Calculations on the (11-20) surface of VSe in P63/mmc (3.6 Å film) with PW91 (remark: not the ground state; doubtful: it includes the strain energy of another functional's geometry) yield a specific surface energy of 0.22 J m⁻².